Computed values

Calculations on Mo_Al in sapphire (alumina) (charge +1, spin 1, about C1 symmetry, nucleus: Al with 6 O at 1.83 to 1.99 Å, 3.54 Å from the atom with the most spin, mean of 2 alike) with DFT-HSE06 (remark: the isotropic part lacks core polarization) yield an isotropic ²⁷Al hyperfine coupling a of 6.08 MHz and an axial ²⁷Al hyperfine coupling b (A∥ = a + 2b) of 0.82 MHz.

Calculations on a Hf_Al-Sc_Al pair in aluminum nitride (charge -1, spin 1, about Cs symmetry, nucleus: Al with 4 N at 1.84 to 1.89 Å, 3.24 Å from the atom with the most spin, mean of 2 alike) with DFT-HSE06 (remark: the isotropic part lacks core polarization) yield an isotropic ²⁷Al hyperfine coupling a of 15.4 MHz and an axial ²⁷Al hyperfine coupling b (A∥ = a + 2b) of 0.87 MHz.